Calculated properties

r2SCAN on HSE06 geometries gives a Fe interstitial defect (Fe_i) in wurtzite gallium(III) nitride (space group P63mc) (charge +2, spin 2, about Cs symmetry) a spin population summed over all Fe atoms of 3.29 electrons, a spin population summed over all Ga atoms of 0.06 electrons and a spin population summed over all N atoms of 0.65 electrons.
r2SCAN+rVV10 gives the reaction O-H* + HfCp(NMe2)3 → O-Hf(C5H5)(NMe2)2* + HNMe2 (HfCp(NMe2)3 = (cyclopentadienyl)tris(dimethylamido)hafnium) at a full inhibitor layer of butanoic acid (bound by nPrCOOH + OH* → C4H7O2* + H2O; 5.0 per nm²) on amorphous HfO2 with 6.7 OH/nm² (1.19 nm² cell) (remark: not checked against measurements; from a constrained structure, not a true saddle; one patch of a glass that a learned potential made) a ΔETS (vs. separated reactants) of 7.77 eV, a surface reaction barrier starting from the adsorbed state of 8.55 eV and a ΔETS = ETS(with inhibitor) − ETS(without inhibitor), best site on each surface of 9.50 eV.
rev-vdW-DF2 predicts that an ordered monolayer of the phosphonic acid C8H19O3P (R-PO(OH)2 → RPO3H* + H*, R = octyl, H* on a surface anion) on bare monoclinic ZrO2(-111) (4.51 molecules per nm², 2 per cell) (remark: a proton has passed between the heads, so the equation gives their average form) has a no. of gauche bonds in tails of 0 per cell, a mean molecule–substrate bond count of 1.5 per molecule and an average distance from the adsorbate's O to the surface Zr atoms it is bonded to of 2.18 Å.
ωB97X-D3(BJ) gives gaseous GeMe3(CF3)⁺ (doublet, cation of: trimethyl(trifluoromethyl)germane) a center-to-ligand d_min(Ge–C) of 1.917 Å, a longest centre–ligand distance r_max(Ge–C) of 2.542 Å, a smallest angle between two Ge–C bonds at the same Ge atom of 95 deg and a θ_max(C–Ge–C) of 119 deg.
RPBE//rev-vdW-DF2 predicts that FeSi-type AlPt has a heat of formation at 298 K from harmonic phonons of -1.022 eV/atom.
r2SCAN+rVV10 predicts that the band of the C-H stretch of CH3 bonded to N (mixed with the symmetric C-H stretch of CH3 bonded to N; the 3rd highest in wavenumber of 3 such; 2 modes per cell) at the reacting site after the step N-H* + HfCp(NMe2)3 → N-Hf(C5H5)(NMe2)2* + HNMe2 on β-Si3N4(0001) with 6.0 NH2/nm² and 6.0 NH/nm² (1.5 nm² cell) (remark: not checked against measurements; the product may have lower forms) has an integrated IR absorption intensity per cell, polarised along the surface normal of 15 km/mol.
r2SCAN predicts that the Cl–vacancy complex in Rh (metallic rhodium) (space group Fm-3m) (Cl next to 12 Rh) has a partial charge on chlorine from Bader analysis of -0.40 e and a QTAIM atomic basin volume of Cl of 13.9 Å³.
vdW-DF2 predicts that SiH(NMe2)3 adsorbed on Ru(0001), with a quarter layer of O in hcp hollows (2×2) (coverage 0.99 per nm², reacted: split into SiC6H18N3 (on O) and H (on Ru), 1 Si-H bond opened) (remark: not checked against measurements; other products may be lower) has an energy of reactive adsorption from the gas phase, negative for exothermic adsorption of -1.80 eV.
HSE06 gives an As dopant on a N site (AsN) in ordered In0.125Al0.875N (space group Cm) (an ordered alloy, on the 2a site with 4 Al neighbours at a mean 1.94 Å) a nearest-neighbor As-Al distance (charge state 0) of 2.29 Å and an As off-site displacement, q = 0 of 0.10 Å.
r2SCAN on r2SCAN+rVV10 geometries gives a C atom (bonded to 3 H and N; one of 2 alike) of intact adsorbed HNMe2 on clean (010) face of orthorhombic NiSi (Pnma, shortest axis b) (coverage 0.89 per nm²) (remark: the thin slab distorts; the surface is metastable, as it has a lower form) an initial-state Bader charge of C (no core hole) of 0.21 e, a Q_Bader of C (final state, incl. core-hole charge) of -0.82 e, a number of electrons gained by the adsorbate on core-hole formation from Bader analysis, which overestimates the charge transfer of 0.35 and a difference between the highest and lowest initial-state C 1s shifts of like atoms of 0.09 eV.
r2SCAN gives an O atom (bonded to 2 In and 2 Zn; 3.55 Å from the defect) at interstitial H (charge -1; as a hydroxyl; nearest metals Zn at 2.6 Å, In at 2.6 Å, In at 2.7 Å, Ga at 3.0 Å and In at 3.4 Å) in a-InGaZnO4 cooled at a rate of 270 × 10¹² K/s (remark: not checked against measurements; a learned potential made the glass; metals trap two of the electrons, and in HSE06 such forms are almost never as stable as charge +1; without the cell's charged background, about 0.2 eV higher per unit of positive charge; with the core hole its sign may differ) an initial-state O 1s binding energy relative to the average for oxygen in the defect-free film of -0.06 eV and an initial-state O 1s core-level binding energy shift relative to the same atom in the defect-free structure of 0.20 eV.
RPBE + a Boltzmann size-effect model gives delta-Al3Pd2 (averaged over orientations, single crystal with fully diffuse surfaces) (remark: not checked against measurements; its bulk resistivity comes from a calculation that missed its lab check) a ρ(295 K) of a square wire, w = h = 5 nm of 37.0 μΩ-cm, a ρ(295 K) of a square wire, w = h = 10 nm of 22.2 μΩ-cm, a ρ(295 K) of a square wire, w = h = 20 nm of 14.7 μΩ-cm and a ρ(295 K) of a square wire, w = h = 50 nm of 10.1 μΩ-cm.
HSE06-D3(BJ)//r2SCAN+rVV10 gives the etch step (*O)2SiF2 + H2O(g) → (*O)SiF2(OH) + *OH (H2O breaking the Si-O back bond; once the site has reacted with 1 HF) on low-cristobalite SiO2(101) surface with 4.9 F per 100 Å² (1.63 nm² cell) a calculated band gap of the thin slab before the reaction step, including surface states of 8.18 eV, a highest occupied level of the slab relative to the vacuum level before reaction of -10.19 eV, a pre-reaction lowest unoccupied energy level of the slab with respect to vacuum of -2.01 eV, a calculated thin-slab band gap including surface states at the transition state of 8.02 eV and a calculated bandgap of the thin slab with surface states in the adsorbed-product configuration of 7.93 eV.
r2SCAN+rVV10 predicts that the reaction Si-C + H2O → Si-OH + H-C of one molecule with one Si-C bond in a-SiBCN (8 at.% H, Si28B24N54C8H10 supercell) (at one 1.82 Å bond picked for a low transition state, with the attacked Si bonded to 3 N and 1 C, and the leaving C to 1 B and 2 Si at angles of 106° and 133° to the bond, with the molecule beside it, before it reacts) (remark: the glass is a bond-switching model; other bonds change too) has a leaving-group distance d(Si–C_lg) at the attacked Si of 1.83 Å, a distance of the molecule's oxygen atom from the attacked silicon atom of 3.09 Å, a separation between the incoming molecule's O and the transferred H of 0.99 Å and a r(leaving C···transferred H) of 1.98 Å.
r2SCAN+rVV10 predicts that the etch step (*Si)(*SiH)SiCl2 → the surface without it + SiCl2(g) (SiCl2 leaving; once the site has reacted with 1 HCl) on Si(110):H (1 H per top Si) (1.25 nm² cell) (remark: this method missed its lab check on desorption) has a ΔE for the reaction giving separated products of 1.46 eV and a desorption energy E_des of the volatile product of 0.43 eV.
scalar-relativistic LDA gives the C + Al system (two neutral atoms in free space) (lowest electronic state found, head-on collision, by centre-of-mass energy) (remark: not checked against measurements) a distance of closest approach at 1000 eV of 0.2797 Å and a distance of closest approach at 3000 eV of 0.1536 Å.